Formula & Symmetry & Case & Theory & Remark & m_e* [m_0] & experiment \\
\hline
rhombohedral Cd2Zn2TeSe3 & R3m & - & r2SCAN meta-GGA & - & 0.10 & - \\
orthorhombic MgSn3O4 & Amm2 & - & LAK & - & 0.32 & - \\
monoclinic HfSn2S6 & C2/m & two-dimensional (2D) nanosheet, 2 layers thick & r2SCAN meta-GGA & - & 0.62 & - \\
triclinic Ga4Sc3AlO12 & P1 & - & r2SCAN+rVV10 & - & 0.38 & - \\
monoclinic As2Se3 & P21/c & two-dimensional (2D) nanosheet, 3 layers thick & DFT-LDA & - & 0.58 & - \\
monoclinic ordered Ge1.5Si1.5N4 & C2 & - & r2SCAN meta-GGA & - & 0.36 & - \\
Al6AsP5 & P31m & - & r2SCAN meta-GGA & - & 0.32 & - \\
GaAlP2 & P-4m2 & - & PW91 & - & 0.33 & - \\
orthorhombic CaPbTi2O5S & Amm2 & - & DFT (PBE) & doubtful & 1.00 & - \\
Cd2Sn2AsP3 & C2 & - & r2SCAN meta-GGA & - & 0.05 & - \\
monoclinic W2Mo2SeSTe6 & Cm & - & rev-vdW-DF2 & - & 0.63 & - \\
monoclinic ordered Sr0.6Ca0.4O & C2/m & - & DFT (PBE) & doubtful & 0.50 & - \\
monoclinic ZnPS3 & C2/m & two-dimensional (2D) nanosheet, 1 monolayer & rev-vdW-DF2 & - & 0.26 & - \\
monoclinic Al5GaAs4Sb2 & Cm & - & r2SCAN meta-GGA & - & 0.35 & - \\
monoclinic HfSSe & Cm & two-dimensional (2D) nanosheet, 2 layers thick & DFT (PBE) & doubtful & 0.40 & - \\
monoclinic ZrSnS4 & P2/m & two-dimensional (2D) nanosheet, 1 monolayer & rev-vdW-DF2 & doubtful: the gap is so narrow that the bands may be inverted & 0.37 & - \\
tetragonal HfSnSiGeO8 & I-4m2 & - & DFT (PBE) & - & 0.34 & - \\
rhombohedral GeBi2Se2Te2 & R3m & - & r2SCAN+rVV10 & doubtful & 0.16 & - \\
β-GaSe & P63/mmc & - & PBE+D3(BJ) & - & 0.11 & electron mass 0.5 m_e (hexagonal, in the basal plane) \\
YAl3PN3 & Cm & - & DFT (PBEsol) & - & 0.34 & - \\
hexagonal BiTeI & P63mc & two-dimensional (2D) nanosheet, 4 layers thick & r2SCAN+D3(BJ) & - & 0.33 & - \\
trigonal Cd2HgSeTe2 & P3m1 & - & r2SCAN meta-GGA & - & 0.04 & - \\
trigonal TiSn2SiO8 & P3m1 & - & DFT (PBE) & - & 0.74 & - \\
InGaAlPAs2 & Pm & - & DFT (PBEsol) & - & 0.06 & - \\